Calculated properties

4H-carborundum in P6$_{3}$mc, Al–P defect pair (Al$_{Si}$–P$_{Si}$), 4H polytype, charge 0, C1 symmetry, atom: the defect's P, with 4 C as neighbours / RPBE at r²SCAN's lattice / single-atom (Einstein) wavenumber (stiffest axis, with all other atoms held) 534 cm-1
P impurity in a Σ7 [$\bar{1}$11](321) symmetric tilt boundary of FCC Ir, substitutional solute on the Ir site, 1.21 atoms nm⁻² / r²SCAN + Landauer transport (remark: this method missed its lab check on pure metals' clean boundaries; may not be converged) / specific resistance added to the clean boundary's 0.015 fΩ m² / specific resistance 0.770 fΩ m² / mean electron reflection probability 60.7 % / Landauer conductance per area 0.7877 ×10¹⁵ S/m²